| compound | symmetry | system | theory | remark | highest Γ-point phonon frequency [1/cm] |
|---|---|---|---|---|---|
| Hf2PtSe6 | P-3m1 | at the lattice parameters of Hf2PtS6 | rVV10 | without LO-TO splitting | 240 |